| Crystal | Case | Method | Remark | Result |
|---|---|---|---|---|
| amorphous indium gallium oxide with an atomic In:Ga ratio of 3:1 | O atom (neighbours Ga at 1.92 Å (which has 6 O), In at 2.13 Å (6 O), In at 2.20 Å (6 O), In at 2.23 Å (5 O)), pristine, quenched model 6, 1 eV broadening, energies calibrated against the measured ZnO peak | r²SCAN with half a core hole | such values missed their lab check; a learned potential made the glass | leading-edge position of the O K-edge XAS at σ_abs = 0.25 Mb 531.75 eV; center of mass of the O K-edge XAS spectrum between 528 and 548 eV 539.31 eV; position of the 1st of 4 absorption peaks at the O K edge 533.3 eV; O K-edge absorption peak energy (2nd of 4 peaks) 535.2 eV; O K-edge absorption peak energy (3rd of 4 peaks) 537.4 eV; energy of the 4th of 4 peaks in the oxygen K-edge X-ray absorption spectrum 540.9 eV |
| amorphous indium zinc oxide with an atomic In:Zn ratio of 5:1 | O atom (neighbours In at 2.12 Å (which has 6 O), In at 2.15 Å (5 O), In at 2.16 Å (6 O), In at 2.22 Å (6 O)), pristine, quenched model 1, 1 eV broadening, energies calibrated against the measured ZnO peak | r²SCAN with half a core hole | such values missed their lab check; a learned potential made the glass | leading-edge position of the O K-edge XAS at σ_abs = 0.25 Mb 531.48 eV; center of mass of the O K-edge XAS spectrum between 528 and 548 eV 538.48 eV; position of the 1st of 2 absorption peaks at the O K edge 533.2 eV; O K-edge absorption peak energy (2nd of 2 peaks) 538.4 eV |
| amorphous indium gallium oxide with an atomic In:Ga ratio of 2:1 | O atom (neighbours Ga at 2.03 Å (which has 6 O), In at 2.06 Å (6 O), In at 2.14 Å (6 O), In at 2.65 Å (6 O)), pristine, quenched model 3, 1 eV broadening, energies calibrated against the measured ZnO peak | r²SCAN with a full core hole | such values missed their lab check; a learned potential made the glass | leading-edge position of the O K-edge XAS at σ_abs = 0.25 Mb 531.47 eV; center of mass of the O K-edge XAS spectrum between 528 and 548 eV 538.27 eV; position of the 1st of 3 absorption peaks at the O K edge 533.2 eV; O K-edge absorption peak energy (2nd of 3 peaks) 535.4 eV; O K-edge absorption peak energy (3rd of 3 peaks) 537.5 eV |
| InGaZnO4 in the amorphous phase | O atom (neighbours Ga at 1.86 Å (which has 5 O), Ga at 1.89 Å (5 O), In at 2.16 Å (5 O)), pristine, quenched model 6, 1 eV broadening, energies calibrated against the measured ZnO peak | r²SCAN with a full core hole | such values missed their lab check; a learned potential made the glass | leading-edge position of the O K-edge XAS at σ_abs = 0.25 Mb 532.03 eV; center of mass of the O K-edge XAS spectrum between 528 and 548 eV 538.92 eV; position of the 1st of 3 absorption peaks at the O K edge 533.4 eV; O K-edge absorption peak energy (2nd of 3 peaks) 539.0 eV; O K-edge absorption peak energy (3rd of 3 peaks) 540.9 eV |
| amorphous In-Ga-Zn-O (In:Ga:Zn = 2:1:2) | O atom (neighbours Ga at 1.98 Å (which has 5 O), Zn at 2.00 Å (4 O), In at 2.10 Å (5 O), Zn at 2.13 Å (5 O)), pristine, quenched model 6, 1 eV broadening, energies calibrated against the measured ZnO peak | LAK with a full core hole on r²SCAN geometries | such values missed their lab check; a learned potential made the glass | leading-edge position of the O K-edge XAS at σ_abs = 0.25 Mb 531.70 eV; center of mass of the O K-edge XAS spectrum between 528 and 548 eV 538.63 eV; position of the 1st of 3 absorption peaks at the O K edge 534.8 eV; O K-edge absorption peak energy (2nd of 3 peaks) 540.4 eV; O K-edge absorption peak energy (3rd of 3 peaks) 546.2 eV |
| amorphous In-Ga-Zn-O (In:Ga:Zn = 4:2:3) | O atom (of a hydroxyl; neighbours In at 2.15 Å (which has 5 O), In at 2.34 Å (6 O), In at 2.52 Å (5 O); H at 0.978 Å; 0.98 Å from the defect) at interstitial H (charge +1; as a hydroxyl; nearest metals In at 2.6 Å, In at 2.7 Å, In at 2.8 Å, In at 2.9 Å and Ga at 3.1 Å), broadening width 1 eV, energies corrected to reproduce the experimental peak in ZnO | r²SCAN with half a core hole | such values missed their lab check; a learned potential made the glass | leading-edge position of the O K-edge XAS at σ_abs = 0.25 Mb 533.13 eV; center of mass of the O K-edge XAS spectrum between 528 and 548 eV 539.55 eV; position of the 1st of 3 absorption peaks at the O K edge 535.0 eV; O K-edge absorption peak energy (2nd of 3 peaks) 538.1 eV; O K-edge absorption peak energy (3rd of 3 peaks) 546.9 eV |
| amorphous indium zinc oxide with an atomic In:Zn ratio of 1:3 | O atom (neighbours Zn at 1.98 Å (which has 4 O), Zn at 2.04 Å (4 O), In at 2.20 Å (6 O), In at 2.24 Å (5 O)), pristine, quenched model 6, 1 eV broadening, energies calibrated against the measured ZnO peak | r²SCAN with a full core hole | such values missed their lab check; a learned potential made the glass | leading-edge position of the O K-edge XAS at σ_abs = 0.25 Mb 531.72 eV; center of mass of the O K-edge XAS spectrum between 528 and 548 eV 538.28 eV; position of the 1st of 2 absorption peaks at the O K edge 533.4 eV; O K-edge absorption peak energy (2nd of 2 peaks) 543.1 eV |
| amorphous indium gallium oxide with an atomic In:Ga ratio of 1:5 | mean spectrum of 8 random O atoms, pristine, quenched model 8, 1 eV broadening, energies calibrated against the measured ZnO peak | r²SCAN with half a core hole | such values missed their lab check; a learned potential made the glass | leading-edge position of the O K-edge XAS at σ_abs = 0.25 Mb 532.70 eV; center of mass of the O K-edge XAS spectrum between 528 and 548 eV 539.24 eV; position of the 1st of 2 absorption peaks at the O K edge 535.4 eV; O K-edge absorption peak energy (2nd of 2 peaks) 538.7 eV |